Calculated properties

Within r2SCAN meta-GGA, scheelite-type LiYbF4 is found to have a √⟨u²⟩ per Cartesian component for Li at 0 K of 0.082 Å, a √⟨u²⟩ per Cartesian component for Yb at 0 K of 0.031 Å and a √⟨u²⟩ per Cartesian component for F at 0 K of 0.061 Å.

Within r2SCAN meta-GGA, ScAl2CON (space group R-3m, no. 166) is found to have a √⟨u²⟩ per Cartesian component for Sc at 0 K of 0.042 Å, a √⟨u²⟩ per Cartesian component for Al at 0 K of 0.043 Å, a √⟨u²⟩ per Cartesian component for C at 0 K of 0.052 Å, a √⟨u²⟩ per Cartesian component for O at 0 K of 0.051 Å and a √⟨u²⟩ per Cartesian component for N at 0 K of 0.049 Å.